CaCO₃ in #150 was studied in HSE06@PBE, where its calculated direct gap Eg,dir equals 7.510 eV.
HfZrO₄ in #115 (+4.5% biaxial strain in the (001) plane) was studied in DFT (PBEsol), where its calculated direct gap Eg,dir equals 3.369 eV.
Na3NbO8 in I-42m (+1% biaxial strain in the (001) plane) was studied in HSE06@PBE, where its calculated direct gap Eg,dir equals 5.097 eV.
Within RPBE, monoclinic AlNbO₄ (+0.5% uniaxial strain along [100]) is found to have a calculated direct gap Eg,dir of 3.921 eV.
MgCdSnGeO₆ in #146 (-3% biaxial strain in the (0001) plane) was studied in DFT (PBEsol), where its calculated direct gap Eg,dir equals 1.790 eV.
Within r2SCAN meta-GGA, LaAsTe in Pnma (+2.4% biaxial strain in the (001) plane) (remark: doubtful: the gap is so narrow that the bands may be crossed or inverted) is found to have a calculated direct gap Eg,dir of 0.137 eV.
Within WC, CdHgS₂ in #115 (-2.25% biaxial strain in the (001) plane, other dimensions held) is found to have a calculated direct gap Eg,dir of 0.201 eV.
Within DFT (PBEsol), Sc₃In₂N₅ in #166 (+0.75% biaxial strain in the (0001) plane) is found to have a calculated direct gap Eg,dir of 1.851 eV.